{"formula": "ordered In₀.₇₅Ga₀.₂₅Te₀.₂₅Se₀.₇₅", "sg": "P3m1", "case": "As atom occupying a Se lattice site (site 1 of 3), 1 in 12", "xc": "PBE+D3(BJ)", "remark": "doubtful", "ΔE_sub [eV]": 1.14}
{"formula": "SiGe", "sg": "Cm", "case": "As substituting for Ge (site 5 of 5), 1 in 15", "xc": "PET-OMat-S (machine-learned potential)", "ΔE_sub [eV]": 0.30}
{"formula": "WP", "sg": "I41md", "case": "S substituting for P, 1 in 18", "xc": "PBEsol", "ΔE_sub [eV]": 0.86}
{"formula": "Cu₃Sn", "sg": "P6₃/mmc", "case": "In atom occupying a Sn lattice site, 1 in 6", "xc": "r2SCAN+SOC", "remark": "doubtful: it includes the strain energy of another functional's geometry", "ΔE_sub [eV]": -0.14}
{"formula": "LiNbO3-type FeO₃Ti", "case": "Mg atom occupying a Fe lattice site, 1 in 8", "xc": "PBE", "ΔE_sub [eV]": -3.62}
{"formula": "ordered In₀.₅Al₀.₅N", "sg": "Cm", "case": "O atom occupying a N lattice site (next to 3 Al and 1 In), under +1% of biaxial strain in the (10-10) plane (on the ordered crystal's own axes), 1 in 16", "xc": "SevenNet-l3i5 (machine-learned potential)", "ΔE_sub [eV]": -2.21}
{"formula": "Mg3SSeTe", "sg": "P3m1", "case": "Cd substituting for Mg (next to 1 S and 3 Se), 1 in 12", "xc": "PBEsol", "ΔE_sub [eV]": 1.37}
{"formula": "Ti2NBr", "sg": "P-6m2", "case": "C substituting for N, under -1% of biaxial strain in the (0001) plane (on the ordered crystal's own axes), 1 in 9", "xc": "PBEsol", "ΔE_sub [eV]": 1.83}
{"formula": "MoNbS₂Se₂", "sg": "P6̄m2", "case": "vanadium atom occupying a Mo lattice site, 1 in 4", "xc": "r2SCAN+rVV10", "remark": "doubtful: the cells may differ in a second way, such as a distortion that only some of them made, so their differences needn't come from the stated change", "ΔE_sub [eV]": 0.08}
{"formula": "CdZnTe2", "sg": "R3m", "case": "Sb substituting for Te (next to 3 Cd and 1 Zn), 1 in 14", "xc": "PET-MAD-S 1.6 (machine-learned potential)", "ΔE_sub [eV]": 1.45}
{"formula": "ordered In₀.₆₂₅Al₀.₃₇₅P₀.₅As₀.₅", "sg": "P1", "case": "Sn atom occupying an In lattice site (site 2 of 5), 1 in 10", "xc": "r2SCAN", "remark": "doubtful", "ΔE_sub [eV]": 1.41}
{"formula": "ordered Hf₀.₅Zr₀.₅H₂", "sg": "Imma", "case": "Nb atom occupying a Zr lattice site (site 2 of 2), 1 in 4", "xc": "PBEsol", "ΔE_sub [eV]": 1.22}
{"formula": "S₂Se₂SnTi", "sg": "P3m1", "case": "Ga atom occupying a Sn lattice site, 1 in 4", "xc": "PBE+D3(BJ)", "ΔE_sub [eV]": 0.27}
{"formula": "C₂WZr", "sg": "R3̄m", "case": "Nb atom occupying a Zr lattice site, 1 in 7", "xc": "LDA", "remark": "doubtful: it includes the strain energy of another functional's geometry", "ΔE_sub [eV]": 1.12}
{"formula": "indium phosphide", "sg": "I4̄m2", "case": "C atom occupying a P lattice site, under -1.5% of biaxial strain in the (001) plane, 1 in 16", "xc": "SevenNet-0 (machine-learned potential)", "ΔE_sub [eV]": 3.33}
{"formula": "orthorhombic Ni₃Ta", "case": "Ti atom occupying a Ta lattice site, 1 in 8", "xc": "PET-OMat-S (machine-learned potential)", "ΔE_sub [eV]": -0.28}
{"formula": "GeSb2Te4", "sg": "R-3m", "case": "Cd substituting for Sb, 1 in 8", "xc": "PBEsol", "ΔE_sub [eV]": -0.26}
{"formula": "Hf₃SSe₅", "case": "Te atom occupying a S lattice site in a sheet, 1 in 4", "xc": "MACE-MPA-0 (machine-learned potential)", "ΔE_sub [eV]": 1.14}
{"formula": "MoS₃SeV", "sg": "P3m1", "case": "Nb atom occupying a vanadium lattice site, 1 in 4", "xc": "SevenNet-l3i5 (machine-learned potential)", "remark": "doubtful: it includes the strain energy of another functional's geometry", "ΔE_sub [eV]": -0.15}
{"formula": "C₃Hf₄N", "sg": "Pm3̄m", "case": "Se atom occupying a C lattice site, 1 in 12", "xc": "MACE-MPA-0 (machine-learned potential)", "ΔE_sub [eV]": 1.92}
{"formula": "MoNbS₄", "sg": "P6̄m2", "case": "Ta atom occupying a Nb lattice site, under +3% of biaxial strain in the (0001) plane, 1 in 4", "xc": "r2SCAN+D3(BJ)+SOC", "ΔE_sub [eV]": -0.07}
{"formula": "AsMoSi", "sg": "P4/nmm", "case": "Ge atom occupying a Si lattice site, 1 in 8", "xc": "r2SCAN", "ΔE_sub [eV]": 0.55}
{"formula": "S₄VW", "sg": "P6̄m2", "case": "Fe atom occupying a W lattice site, 1 in 4", "xc": "PET-OMat-S (machine-learned potential)", "remark": "doubtful: it includes the strain energy of another functional's geometry", "ΔE_sub [eV]": 2.30}
{"formula": "InGa3Se2S2", "sg": "P3m1", "case": "Sn substituting for In, 1 in 4", "xc": "r2SCAN+rVV10", "remark": "doubtful: it includes the strain energy of another functional's geometry", "ΔE_sub [eV]": 1.71}